When Mn6PtAl in Pm-3 is calculated with BLYP, the computed band gap is 0.00 eV. When monoclinic GaHfZr₂N₄ in P2/m, monoclinic is calculated with DFT-r2SCAN, the computed band gap is 0.00 eV.